Relaxed structures from a DFT study of Ar at the Σ13 (320)[001] symmetric tilt grain boundary in fcc Cu

They can include metastable forms and reference structures, such as a clean host or a free molecule. Learned potentials proposed many of the starting structures, and made any amorphous part.

A slab (ArCu149), relaxed in r2SCAN with the first 24 atoms held:
150
Lattice="5.3635 6.4461 0 -5.3635 6.4461 0 0 0 37.28" pbc="T T F"
Cu 0.001 3.443 16.398
Cu -1.787 9.889 16.398
Cu 1.788 9.889 16.398
Cu 0.001 1.024 16.873
Cu -1.787 7.47 16.873
Cu 1.788 7.47 16.873
Cu -1.787 4.942 17.011
Cu 1.788 4.942 17.011
Cu 0.001 11.388 17.011
Cu -1.787 2.52 18.138
Cu 1.788 2.519 18.138
Cu -3.575 6.287 18.144
Cu 0.001 6.287 18.144
Cu 3.576 6.287 18.144
Cu 0.001 8.966 18.138
Cu -1.787 4.937 19.281
Cu 1.788 4.937 19.281
Cu 0.001 11.383 19.281
Cu 0.001 1.023 19.424
Cu -1.787 7.469 19.424
Cu 1.788 7.469 19.424
Cu 0.001 3.444 19.907
Cu -1.787 9.89 19.907
Cu 1.788 9.89 19.907
Cu 0.002 1.497 6.51
Cu -1.785 7.943 6.51
Cu 1.79 7.942 6.51
Cu -1.786 5.475 6.939
Cu 1.79 5.474 6.94
Cu 0.002 11.921 6.94
Cu -1.786 2.986 7.36
Cu 1.79 2.986 7.36
Cu 0.002 9.432 7.359
Cu -3.573 6.944 7.829
Cu 0.002 6.944 7.829
Cu 3.578 6.944 7.829
Cu -3.574 4.456 8.282
Cu 0.002 4.455 8.282
Cu 3.578 4.456 8.282
Cu 0.002 2.006 8.867
Cu -1.786 8.452 8.866
Cu 1.79 8.452 8.866
Cu -1.786 5.961 9.347
Cu 1.79 5.961 9.347
Cu 0.002 12.408 9.347
Cu -1.786 3.485 9.825
Cu 1.789 3.485 9.825
Cu 0.002 9.931 9.825
Cu -3.574 7.449 10.347
Cu 0.001 7.449 10.347
Cu 3.577 7.449 10.347
Cu -3.574 4.963 10.798
Cu 0.001 4.963 10.797
Cu 3.577 4.963 10.797
Cu 0.001 2.487 11.334
Cu -1.787 8.933 11.333
Cu 1.789 8.933 11.333
Cu 0.001 0.013 11.823
Cu -1.787 6.459 11.823
Cu 1.789 6.459 11.824
Cu -1.787 3.963 12.285
Cu 1.789 3.963 12.284
Cu 0.001 10.409 12.284
Cu -3.574 7.951 12.85
Cu 0.001 7.951 12.85
Cu 3.577 7.951 12.85
Cu -3.574 5.461 13.259
Cu 0.001 5.461 13.259
Cu 3.577 5.461 13.259
Cu 0.001 2.972 13.834
Cu -1.787 9.418 13.834
Cu 1.789 9.418 13.834
Cu 0.001 0.527 14.319
Cu -1.787 6.973 14.32
Cu 1.789 6.973 14.32
Cu -1.786 4.44 14.703
Cu 1.789 4.44 14.703
Cu 0.001 10.886 14.703
Cu -3.575 8.464 15.411
Cu 0.001 8.464 15.411
Cu 3.576 8.464 15.411
Cu -3.575 5.968 15.691
Cu 0.001 5.968 15.691
Cu 3.576 5.968 15.692
Cu -3.575 5.968 20.595
Cu 0.001 5.967 20.597
Cu 3.577 5.968 20.597
Cu -3.575 8.463 20.885
Cu 0 8.463 20.881
Cu 3.576 8.463 20.881
Cu -1.787 4.441 21.592
Cu 1.789 4.442 21.594
Cu 0.001 10.887 21.592
Cu 0.002 0.527 21.971
Cu -1.788 6.973 21.971
Cu 1.789 6.972 21.972
Cu 0.001 2.973 22.459
Cu -1.786 9.419 22.459
Cu 1.789 9.418 22.459
Cu -3.574 5.461 23.028
Cu 0 5.461 23.029
Cu 3.578 5.46 23.029
Cu -3.574 7.952 23.446
Cu 0.002 7.951 23.441
Cu 3.577 7.951 23.441
Cu -1.79 3.964 24.015
Cu 1.789 3.964 24.018
Cu 0.004 10.411 24.015
Cu 0.002 0.014 24.465
Cu -1.787 6.46 24.466
Cu 1.789 6.456 24.465
Cu -0.001 2.488 24.958
Cu -1.784 8.935 24.958
Cu 1.789 8.929 24.957
Cu -3.574 4.965 25.494
Cu -0.002 4.962 25.489
Cu 3.581 4.962 25.489
Cu 0.002 7.45 25.939
Cu 3.576 7.45 25.94
Cu -3.574 7.452 25.943
Cu -1.796 3.479 26.48
Cu 1.789 3.478 26.485
Cu 0.011 9.925 26.48
Cu -1.792 5.959 26.95
Cu 1.79 5.956 26.95
Cu 0.007 12.405 26.95
Cu 0.001 2.003 27.43
Cu -1.785 8.449 27.43
Cu 1.79 8.457 27.441
Cu -3.573 4.462 28.008
Cu -0.01 4.471 27.952
Cu 3.59 4.471 27.951
Cu -3.573 6.961 28.411
Cu 0.002 6.971 28.404
Cu 3.578 6.971 28.404
Cu -1.817 2.984 28.984
Cu 1.79 2.962 28.994
Cu 0.034 9.43 28.984
Cu -1.816 5.462 29.45
Cu 0.033 11.908 29.45
Cu 1.791 5.436 29.461
Cu -0.03 1.516 29.897
Cu 1.79 7.899 29.865
Cu -1.753 7.962 29.898
Cu -0.012 3.981 30.332
Cu -1.771 10.427 30.332
Cu -0.012 6.441 30.754
Cu 3.592 6.442 30.754
Cu -3.573 6.579 30.756
Ar 1.769 10.211 32.986

A slab (ArCu150), relaxed in r2SCAN with the first 24 atoms held:
151
Lattice="5.3635 6.4461 0 -5.3635 6.4461 0 0 0 37.28" pbc="T T F"
Cu 0.001 3.443 16.398
Cu -1.787 9.889 16.398
Cu 1.788 9.889 16.398
Cu 0.001 1.024 16.873
Cu -1.787 7.47 16.873
Cu 1.788 7.47 16.873
Cu -1.787 4.942 17.011
Cu 1.788 4.942 17.011
Cu 0.001 11.388 17.011
Cu -1.787 2.52 18.138
Cu 1.788 2.519 18.138
Cu -3.575 6.287 18.144
Cu 0.001 6.287 18.144
Cu 3.576 6.287 18.144
Cu 0.001 8.966 18.138
Cu -1.787 4.937 19.281
Cu 1.788 4.937 19.281
Cu 0.001 11.383 19.281
Cu 0.001 1.023 19.424
Cu -1.787 7.469 19.424
Cu 1.788 7.469 19.424
Cu 0.001 3.444 19.907
Cu -1.787 9.89 19.907
Cu 1.788 9.89 19.907
Cu 0.002 1.497 6.509
Cu -1.786 7.943 6.509
Cu 1.79 7.943 6.509
Cu -1.786 5.475 6.939
Cu 1.79 5.475 6.939
Cu 0.002 11.921 6.939
Cu -1.786 2.986 7.359
Cu 1.79 2.986 7.359
Cu 0.002 9.432 7.36
Cu -3.574 6.944 7.829
Cu 0.002 6.944 7.829
Cu 3.578 6.944 7.829
Cu -3.574 4.456 8.281
Cu 0.002 4.456 8.281
Cu 3.578 4.456 8.282
Cu 0.002 2.006 8.866
Cu -1.786 8.452 8.866
Cu 1.79 8.452 8.866
Cu -1.786 5.961 9.347
Cu 1.79 5.961 9.347
Cu 0.002 12.408 9.347
Cu -1.786 3.485 9.824
Cu 1.789 3.485 9.824
Cu 0.001 9.931 9.824
Cu -3.575 7.449 10.346
Cu 0.001 7.449 10.346
Cu 3.577 7.449 10.347
Cu -3.574 4.963 10.797
Cu 0.001 4.963 10.797
Cu 3.577 4.963 10.797
Cu 0.001 2.487 11.333
Cu -1.787 8.933 11.333
Cu 1.789 8.933 11.333
Cu 0.001 0.013 11.823
Cu -1.787 6.459 11.824
Cu 1.789 6.459 11.823
Cu -1.787 3.963 12.284
Cu 1.789 3.963 12.284
Cu 0.001 10.409 12.284
Cu -3.575 7.951 12.85
Cu 0.001 7.951 12.85
Cu 3.577 7.951 12.85
Cu -3.575 5.461 13.259
Cu 0.001 5.461 13.259
Cu 3.577 5.461 13.259
Cu 0.001 2.972 13.834
Cu -1.787 9.418 13.834
Cu 1.789 9.418 13.834
Cu 0.001 0.527 14.32
Cu -1.787 6.973 14.32
Cu 1.789 6.973 14.32
Cu -1.787 4.44 14.703
Cu 1.789 4.441 14.703
Cu 0.001 10.887 14.703
Cu -3.575 8.464 15.41
Cu 0 8.463 15.41
Cu 3.576 8.464 15.411
Cu -3.575 5.968 15.691
Cu 0 5.968 15.691
Cu 3.576 5.968 15.692
Cu -3.575 5.968 20.596
Cu 0 5.968 20.596
Cu 3.576 5.968 20.596
Cu -3.575 8.463 20.883
Cu 0.001 8.463 20.883
Cu 3.576 8.463 20.883
Cu -1.787 4.442 21.593
Cu 1.789 4.442 21.593
Cu 0.001 10.888 21.593
Cu 0.001 0.527 21.972
Cu -1.787 6.973 21.972
Cu 1.789 6.973 21.972
Cu 0.001 2.973 22.46
Cu -1.787 9.419 22.46
Cu 1.789 9.419 22.46
Cu -3.574 5.463 23.027
Cu 0.001 5.463 23.027
Cu 3.577 5.463 23.027
Cu -3.574 7.952 23.443
Cu 0.002 7.952 23.443
Cu 3.577 7.952 23.444
Cu -1.787 3.964 24.016
Cu 1.789 3.965 24.016
Cu 0.001 10.411 24.016
Cu 0.001 0.014 24.469
Cu -1.787 6.46 24.469
Cu 1.789 6.46 24.469
Cu 0.001 2.487 24.959
Cu -1.787 8.933 24.959
Cu 1.789 8.933 24.959
Cu -3.575 4.965 25.486
Cu 0.001 4.965 25.486
Cu 3.577 4.965 25.486
Cu -3.575 7.453 25.945
Cu 0.002 7.453 25.945
Cu 3.577 7.452 25.948
Cu -1.787 3.477 26.483
Cu 1.789 3.477 26.482
Cu 0.002 9.923 26.482
Cu -1.786 5.962 26.953
Cu 1.79 5.962 26.953
Cu 0.001 12.408 26.953
Cu 0.001 2.003 27.442
Cu -1.786 8.45 27.442
Cu 1.79 8.449 27.442
Cu -3.574 4.474 27.949
Cu 0.002 4.474 27.949
Cu 3.578 4.474 27.949
Cu -3.574 6.971 28.415
Cu 0.002 6.971 28.415
Cu 3.578 6.97 28.422
Cu -1.785 2.974 29
Cu 1.79 2.975 28.998
Cu 0.002 9.421 28.998
Cu -1.786 5.459 29.463
Cu 1.791 5.461 29.464
Cu 0.001 11.907 29.464
Cu 0.004 1.508 29.916
Cu -1.786 7.953 29.915
Cu 1.788 7.954 29.915
Cu -1.785 10.435 30.349
Cu 0.003 3.99 30.352
Cu 1.789 10.436 30.352
Cu -3.572 6.468 30.771
Cu 0.001 6.468 30.77
Cu 3.578 6.471 30.78
Ar 3.505 6.665 33.852

A slab (ArCu149), relaxed in r2SCAN with the first 24 atoms held:
150
Lattice="5.3635 6.4461 0 -5.3635 6.4461 0 0 0 37.28" pbc="T T F"
Cu 0.001 3.443 16.398
Cu -1.787 9.889 16.398
Cu 1.788 9.889 16.398
Cu 0.001 1.024 16.873
Cu -1.787 7.47 16.873
Cu 1.788 7.47 16.873
Cu -1.787 4.942 17.011
Cu 1.788 4.942 17.011
Cu 0.001 11.388 17.011
Cu -1.787 2.52 18.138
Cu 1.788 2.519 18.138
Cu -3.575 6.287 18.144
Cu 0.001 6.287 18.144
Cu 3.576 6.287 18.144
Cu 0.001 8.966 18.138
Cu -1.787 4.937 19.281
Cu 1.788 4.937 19.281
Cu 0.001 11.383 19.281
Cu 0.001 1.023 19.424
Cu -1.787 7.469 19.424
Cu 1.788 7.469 19.424
Cu 0.001 3.444 19.907
Cu -1.787 9.89 19.907
Cu 1.788 9.89 19.907
Ar -1.987 4.836 3.647
Cu 0.003 1.493 6.511
Cu -1.785 7.945 6.511
Cu 1.79 7.939 6.511
Cu -1.784 5.473 6.937
Cu 1.79 5.472 6.94
Cu 0.003 11.918 6.941
Cu -1.785 2.982 7.363
Cu 1.789 2.984 7.36
Cu 0.005 9.431 7.359
Cu -3.572 6.943 7.829
Cu 0.002 6.942 7.829
Cu 3.578 6.941 7.83
Cu -3.572 4.454 8.283
Cu 0.002 4.454 8.282
Cu 3.578 4.453 8.282
Cu 0.003 2.003 8.867
Cu 1.79 8.45 8.867
Cu -1.785 8.45 8.867
Cu -1.785 5.959 9.345
Cu 1.79 5.959 9.347
Cu 0.003 12.405 9.348
Cu -1.786 3.483 9.826
Cu 1.79 3.483 9.825
Cu 0.002 9.929 9.825
Cu -3.574 7.448 10.347
Cu 0.002 7.447 10.347
Cu 3.577 7.447 10.347
Cu -3.574 4.961 10.798
Cu 0.002 4.961 10.798
Cu 3.577 4.961 10.797
Cu 0.002 2.485 11.334
Cu -1.786 8.932 11.334
Cu 1.789 8.931 11.334
Cu 0.002 0.011 11.824
Cu -1.787 6.457 11.822
Cu 1.789 6.457 11.824
Cu -1.786 3.962 12.285
Cu 1.789 3.962 12.285
Cu 0.001 10.408 12.285
Cu 0.001 7.949 12.85
Cu -3.574 7.95 12.85
Cu 3.577 7.949 12.851
Cu -3.574 5.46 13.26
Cu 0.001 5.46 13.259
Cu 3.577 5.46 13.259
Cu 0.002 2.971 13.834
Cu -1.786 9.417 13.834
Cu 1.789 9.417 13.834
Cu 0.001 0.526 14.32
Cu -1.787 6.972 14.319
Cu 1.789 6.972 14.32
Cu -1.786 4.44 14.704
Cu 1.789 4.44 14.703
Cu 0.001 10.886 14.704
Cu -3.574 8.463 15.411
Cu 0.001 8.463 15.411
Cu 3.576 8.463 15.411
Cu -3.575 5.967 15.692
Cu 0.001 5.967 15.691
Cu 3.576 5.968 15.692
Cu -3.575 5.968 20.595
Cu 0 5.967 20.597
Cu 3.576 5.968 20.597
Cu -3.575 8.463 20.885
Cu 0 8.463 20.881
Cu 3.576 8.463 20.881
Cu -1.787 4.441 21.592
Cu 1.789 4.441 21.594
Cu 0.001 10.887 21.592
Cu 0.002 0.527 21.971
Cu -1.788 6.973 21.971
Cu 1.789 6.972 21.972
Cu 0.001 2.973 22.459
Cu -1.786 9.418 22.459
Cu 1.789 9.417 22.459
Cu -3.574 5.461 23.028
Cu 0 5.46 23.029
Cu 3.578 5.46 23.029
Cu 3.577 7.95 23.441
Cu -3.575 7.951 23.445
Cu 0.002 7.95 23.441
Cu -1.79 3.964 24.015
Cu 1.789 3.963 24.018
Cu 0.004 10.41 24.015
Cu 0.002 0.013 24.465
Cu -1.788 6.459 24.466
Cu 1.788 6.455 24.465
Cu -0.002 2.487 24.958
Cu -1.785 8.934 24.958
Cu 1.789 8.928 24.956
Cu -3.575 4.964 25.494
Cu -0.003 4.96 25.49
Cu 3.58 4.961 25.489
Cu 0.002 7.449 25.939
Cu 3.576 7.449 25.94
Cu -3.574 7.451 25.943
Cu -1.796 3.478 26.48
Cu 1.789 3.477 26.485
Cu 0.011 9.924 26.48
Cu 1.79 5.955 26.95
Cu -1.792 5.958 26.95
Cu 0.007 12.404 26.95
Cu 0 2.002 27.43
Cu -1.785 8.448 27.43
Cu 1.79 8.455 27.44
Cu -3.574 4.461 28.007
Cu -0.011 4.469 27.952
Cu 3.59 4.469 27.952
Cu -3.574 6.96 28.409
Cu 0.002 6.968 28.403
Cu 3.578 6.968 28.404
Cu -1.819 2.983 28.985
Cu 1.79 2.96 28.994
Cu 0.036 9.429 28.984
Cu 1.79 5.433 29.46
Cu -1.819 5.46 29.451
Cu 0.035 11.906 29.452
Cu -0.032 1.515 29.896
Cu 1.79 7.896 29.864
Cu -1.752 7.961 29.896
Cu -0.013 3.979 30.332
Cu -1.77 10.425 30.332
Cu -0.013 6.44 30.753
Cu 3.592 6.44 30.754
Cu -3.574 6.583 30.755

A slab (Cu150), relaxed in r2SCAN with the first 24 atoms held:
150
Lattice="5.3635 6.4461 0 -5.3635 6.4461 0 0 0 37.28" pbc="T T F"
Cu 0.001 3.443 16.398
Cu -1.787 9.889 16.398
Cu 1.788 9.889 16.398
Cu 0.001 1.024 16.873
Cu -1.787 7.47 16.873
Cu 1.788 7.47 16.873
Cu -1.787 4.942 17.011
Cu 1.788 4.942 17.011
Cu 0.001 11.388 17.011
Cu -1.787 2.52 18.138
Cu 1.788 2.519 18.138
Cu -3.575 6.287 18.144
Cu 0.001 6.287 18.144
Cu 3.576 6.287 18.144
Cu 0.001 8.966 18.138
Cu -1.787 4.937 19.281
Cu 1.788 4.937 19.281
Cu 0.001 11.383 19.281
Cu 0.001 1.023 19.424
Cu -1.787 7.469 19.424
Cu 1.788 7.469 19.424
Cu 0.001 3.444 19.907
Cu -1.787 9.89 19.907
Cu 1.788 9.89 19.907
Cu 1.791 10.412 6.034
Cu 0.018 1.483 6.491
Cu -1.797 7.929 6.49
Cu 1.792 7.972 6.475
Cu -1.792 5.464 6.903
Cu 1.791 5.494 6.931
Cu 0.012 11.91 6.903
Cu -1.752 2.985 7.33
Cu -0.028 9.431 7.329
Cu 1.792 2.993 7.351
Cu -3.571 6.948 7.824
Cu 0.001 6.947 7.817
Cu 3.583 6.947 7.817
Cu 0.008 4.466 8.279
Cu 3.575 4.466 8.279
Cu -3.572 4.481 8.359
Cu 0.003 2.008 8.852
Cu 1.792 8.444 8.874
Cu -1.784 8.454 8.852
Cu -1.773 5.968 9.347
Cu 1.791 5.967 9.336
Cu -0.007 12.414 9.346
Cu -1.776 3.484 9.821
Cu 1.791 3.486 9.819
Cu -0.006 9.93 9.821
Cu -3.573 7.448 10.339
Cu 0.001 7.453 10.343
Cu 3.58 7.453 10.343
Cu -3.573 4.966 10.803
Cu 0.009 4.966 10.796
Cu 3.573 4.966 10.796
Cu 0.006 2.487 11.327
Cu -1.788 8.933 11.327
Cu 1.79 8.938 11.337
Cu 0.001 0.013 11.826
Cu -1.784 6.46 11.826
Cu 1.791 6.464 11.818
Cu -1.781 3.965 12.283
Cu 1.79 3.965 12.284
Cu -0.002 10.412 12.283
Cu -3.573 7.951 12.846
Cu 0.002 7.954 12.846
Cu 3.579 7.954 12.846
Cu -3.573 5.461 13.258
Cu 0.005 5.463 13.259
Cu 3.575 5.463 13.259
Cu 0.003 2.972 13.831
Cu -1.787 9.418 13.831
Cu 1.79 9.421 13.836
Cu 0.001 0.528 14.32
Cu -1.785 6.974 14.32
Cu 1.789 6.975 14.318
Cu -1.783 4.442 14.703
Cu 1.79 4.441 14.704
Cu 0.001 10.888 14.703
Cu -3.574 8.464 15.41
Cu 0.001 8.465 15.408
Cu 3.576 8.465 15.409
Cu -3.574 5.968 15.69
Cu 0.002 5.969 15.692
Cu 3.576 5.968 15.692
Cu -3.575 5.969 20.594
Cu 0 5.967 20.597
Cu 3.576 5.968 20.597
Cu -3.575 8.464 20.886
Cu 0 8.463 20.881
Cu 3.576 8.463 20.883
Cu -1.787 4.442 21.593
Cu 1.789 4.442 21.594
Cu 0.001 10.888 21.593
Cu 0.002 0.528 21.971
Cu -1.788 6.974 21.972
Cu 1.789 6.973 21.972
Cu 0 2.974 22.459
Cu -1.786 9.42 22.459
Cu 1.789 9.419 22.459
Cu -3.574 5.463 23.027
Cu 0 5.461 23.029
Cu 3.578 5.462 23.03
Cu -3.575 7.953 23.446
Cu 0.002 7.952 23.441
Cu 3.577 7.952 23.442
Cu -1.79 3.966 24.016
Cu 1.789 3.965 24.018
Cu 0.004 10.412 24.016
Cu 0.002 0.016 24.466
Cu -1.788 6.461 24.466
Cu 1.788 6.457 24.465
Cu -0.002 2.49 24.958
Cu -1.785 8.936 24.958
Cu 1.789 8.931 24.956
Cu -3.575 4.967 25.493
Cu -0.003 4.963 25.49
Cu 3.58 4.964 25.49
Cu -3.574 7.454 25.944
Cu 0.002 7.452 25.94
Cu 3.576 7.452 25.941
Cu -1.796 3.481 26.481
Cu 1.789 3.481 26.486
Cu 0.011 9.927 26.481
Cu -1.792 5.962 26.951
Cu 1.789 5.958 26.95
Cu 0.007 12.407 26.951
Cu 0.001 2.005 27.431
Cu -1.785 8.452 27.43
Cu 1.79 8.459 27.44
Cu -3.574 4.464 28.007
Cu -0.011 4.473 27.953
Cu 3.59 4.473 27.953
Cu -3.574 6.964 28.41
Cu 0.002 6.973 28.404
Cu 3.578 6.972 28.404
Cu -1.819 2.986 28.986
Cu 1.79 2.965 28.995
Cu 0.035 9.433 28.985
Cu 1.79 5.437 29.461
Cu -1.819 5.464 29.452
Cu 0.035 11.91 29.452
Cu -0.032 1.519 29.897
Cu 1.79 7.901 29.864
Cu -1.752 7.966 29.897
Cu -0.013 3.983 30.334
Cu -1.77 10.429 30.333
Cu -0.013 6.444 30.754
Cu 3.592 6.444 30.754
Cu -3.574 6.586 30.756

A slab (ArCu149), relaxed in r2SCAN with the first 24 atoms held:
150
Lattice="5.3635 6.4461 0 -5.3635 6.4461 0 0 0 37.28" pbc="T T F"
Cu 0.001 3.443 16.398
Cu -1.787 9.889 16.398
Cu 1.788 9.889 16.398
Cu 0.001 1.024 16.873
Cu -1.787 7.47 16.873
Cu 1.788 7.47 16.873
Cu -1.787 4.942 17.011
Cu 1.788 4.942 17.011
Cu 0.001 11.388 17.011
Cu -1.787 2.52 18.138
Cu 1.788 2.519 18.138
Cu -3.575 6.287 18.144
Cu 0.001 6.287 18.144
Cu 3.576 6.287 18.144
Cu 0.001 8.966 18.138
Cu -1.787 4.937 19.281
Cu 1.788 4.937 19.281
Cu 0.001 11.383 19.281
Cu 0.001 1.023 19.424
Cu -1.787 7.469 19.424
Cu 1.788 7.469 19.424
Cu 0.001 3.444 19.907
Cu -1.787 9.89 19.907
Cu 1.788 9.89 19.907
Cu 0.002 1.495 6.51
Cu -1.786 7.942 6.511
Cu 1.79 7.942 6.511
Cu -1.786 5.474 6.94
Cu 1.789 5.474 6.941
Cu 0.002 11.92 6.94
Cu -1.785 2.985 7.36
Cu 1.789 2.985 7.361
Cu 0.002 9.432 7.36
Cu -3.574 6.943 7.829
Cu 0.002 6.944 7.83
Cu 3.578 6.943 7.829
Cu -3.573 4.455 8.282
Cu 0.002 4.456 8.283
Cu 3.578 4.455 8.283
Cu 0.002 2.005 8.867
Cu -1.786 8.451 8.867
Cu 1.79 8.451 8.867
Cu -1.786 5.961 9.347
Cu 1.79 5.961 9.348
Cu 0.002 12.407 9.348
Cu -1.786 3.484 9.825
Cu 1.789 3.484 9.825
Cu 0.001 9.931 9.825
Cu -3.575 7.449 10.347
Cu 0.001 7.449 10.348
Cu 3.577 7.449 10.347
Cu -3.574 4.962 10.798
Cu 0.001 4.963 10.799
Cu 3.577 4.963 10.798
Cu 0.001 2.486 11.334
Cu -1.787 8.933 11.334
Cu 1.789 8.933 11.334
Cu 0.001 0.013 11.824
Cu -1.787 6.459 11.824
Cu 1.789 6.459 11.824
Cu -1.787 3.963 12.284
Cu 1.789 3.963 12.284
Cu 0.001 10.409 12.285
Cu -3.575 7.951 12.85
Cu 0.001 7.951 12.851
Cu 3.577 7.951 12.85
Cu -3.574 5.461 13.259
Cu 0.001 5.461 13.261
Cu 3.577 5.461 13.26
Cu 0.001 2.971 13.834
Cu -1.787 9.418 13.834
Cu 1.789 9.418 13.834
Cu 0.001 0.526 14.32
Cu -1.787 6.973 14.319
Cu 1.789 6.973 14.32
Cu -1.787 4.44 14.703
Cu 1.789 4.44 14.703
Cu 0.001 10.887 14.703
Cu -3.575 8.464 15.411
Cu 0.001 8.463 15.412
Cu 3.576 8.463 15.411
Cu -3.575 5.968 15.692
Cu 0 5.968 15.693
Cu 3.576 5.968 15.692
Cu -3.575 5.969 20.596
Cu 0.001 5.968 20.598
Cu 3.576 5.969 20.596
Cu -3.575 8.463 20.884
Cu 0 8.464 20.883
Cu 3.576 8.463 20.883
Cu -1.787 4.441 21.592
Cu 1.789 4.441 21.592
Cu 0.001 10.889 21.593
Cu 0.001 0.527 21.974
Cu -1.786 6.973 21.971
Cu 1.788 6.973 21.971
Cu 0.001 2.971 22.459
Cu -1.786 9.419 22.461
Cu 1.788 9.419 22.461
Cu -3.572 5.463 23.027
Cu 0.001 5.46 23.03
Cu 3.575 5.463 23.027
Cu -3.572 7.951 23.445
Cu 0.002 7.951 23.445
Cu 3.574 7.951 23.444
Cu -1.786 3.963 24.015
Cu 1.788 3.963 24.015
Cu 0.001 10.413 24.014
Cu 0.001 0.013 24.47
Cu -1.782 6.46 24.468
Cu 1.784 6.46 24.468
Cu 0.001 2.482 24.954
Cu -1.785 8.933 24.961
Cu 1.787 8.933 24.961
Cu -3.57 4.967 25.485
Cu 0.001 4.96 25.492
Cu 3.572 4.967 25.485
Cu -3.568 7.451 25.945
Cu 3.57 7.451 25.945
Cu 0.001 7.451 25.955
Cu -1.785 3.474 26.48
Cu 1.788 3.474 26.481
Cu 0.001 9.927 26.475
Cu 0.001 12.41 26.949
Cu -1.775 5.964 26.956
Cu 1.778 5.964 26.955
Cu 0.002 2 27.432
Cu -1.775 8.446 27.444
Cu 1.778 8.445 27.444
Cu -3.57 4.474 27.939
Cu 3.575 4.474 27.939
Cu 0.002 4.484 27.961
Cu -3.568 6.967 28.41
Cu 3.572 6.967 28.41
Cu 0.002 6.952 28.492
Cu -1.783 2.978 28.988
Cu 1.788 2.978 28.988
Cu 0.002 9.415 28.993
Cu 0.002 11.891 29.445
Cu -1.756 5.473 29.463
Cu 1.761 5.473 29.463
Cu 0.002 1.496 29.903
Cu -1.798 7.953 29.886
Cu 1.802 7.952 29.886
Cu 0.002 3.956 30.324
Cu -1.8 10.439 30.336
Cu 1.805 10.439 30.336
Cu -3.588 6.455 30.753
Cu 3.592 6.455 30.752
Ar 0.002 7.059 33.214
